{"compound": "LaZn", "space_group": "Pmma, #51", "method": "r2SCAN", "DOS at the Fermi level [per eV per atom]": 0.99}
{"compound": "Ba₅In₅Si", "space_group": "P-6m2, #187", "method": "r2SCAN", "DOS at the Fermi level [per eV per atom]": 0.38}
{"compound": "Ti₆RuAs₂", "space_group": "P-62m, #189", "method": "r2SCAN", "DOS at the Fermi level [per eV per atom]": 0.88}
{"compound": "Cu₂AuGa", "space_group": "Pmmn, #59", "method": "r2SCAN", "DOS at the Fermi level [per eV per atom]": 0.30}
{"compound": "SrLaY₂Se₄", "space_group": "P2/m, #10", "method": "r²SCAN+rVV10", "DOS at the Fermi level [per eV per atom]": 0.44}
{"compound": "Cu₂InF₈", "space_group": "C2/m, #12", "method": "r2SCAN", "DOS at the Fermi level [per eV per atom]": 0.092}
{"compound": "ScNiAl₃", "space_group": "Pnma, #62", "method": "r2SCAN", "DOS at the Fermi level [per eV per atom]": 0.45}
{"compound": "YFeAl4", "space_group": "P21/m", "method": "r2SCAN", "DOS at the Fermi level [per eV per atom]": 0.33}
{"compound": "Mg11Ni4Sn9", "space_group": "Cmmm", "method": "r2SCAN", "DOS at the Fermi level [per eV per atom]": 0.38}
{"compound": "Sc2PTe", "space_group": "R3m", "method": "r2SCAN", "DOS at the Fermi level [per eV per atom]": 0.53}
{"compound": "Sr2SbAs2", "space_group": "P4/mbm", "method": "r²SCAN+rVV10", "DOS at the Fermi level [per eV per atom]": 0.56}
{"compound": "LaNbSi3", "space_group": "P63/mmc", "method": "r2SCAN", "DOS at the Fermi level [per eV per atom]": 0.51}
{"compound": "NiPd₃As₂", "space_group": "Ibam, #72", "method": "r2SCAN", "DOS at the Fermi level [per eV per atom]": 0.65}
{"compound": "Bi₃Sb₂", "space_group": "Cm, #8", "method": "r²SCAN+rVV10", "DOS at the Fermi level [per eV per atom]": 0.028}
{"compound": "Y₄AuAl₁₂", "space_group": "Im-3m, #229", "method": "r2SCAN", "DOS at the Fermi level [per eV per atom]": 0.31}
{"compound": "Sc₆Zn₃Al", "space_group": "P2₁/m, #11", "method": "r2SCAN", "DOS at the Fermi level [per eV per atom]": 0.74}
{"compound": "TaNb₃N", "space_group": "P2/m, #10", "method": "r2SCAN", "DOS at the Fermi level [per eV per atom]": 0.51}
{"compound": "ErCu2In", "space_group": "Fm-3m", "method": "r2SCAN", "DOS at the Fermi level [per eV per atom]": 0.32}
{"compound": "Ni₇Pt₄Ge", "space_group": "Cm, #8", "method": "r2SCAN", "DOS at the Fermi level [per eV per atom]": 0.78}
{"compound": "HfTi₃Fe₄", "space_group": "P4/mmm, #123", "method": "r2SCAN", "DOS at the Fermi level [per eV per atom]": 0.18}
{"compound": "Ti₃Nb₂Si₄", "space_group": "P2₁/c, #14", "method": "r2SCAN", "DOS at the Fermi level [per eV per atom]": 0.20}
{"compound": "NiPdNbTe₃", "space_group": "P2₁/m, #11", "method": "r²SCAN+rVV10", "DOS at the Fermi level [per eV per atom]": 0.46}
{"compound": "NiPtGa", "space_group": "Pnma", "method": "r2SCAN", "DOS at the Fermi level [per eV per atom]": 0.48}
{"compound": "Ba₂AuZrS₅", "space_group": "Cmc2₁, #36", "method": "r²SCAN+rVV10", "DOS at the Fermi level [per eV per atom]": 0.16}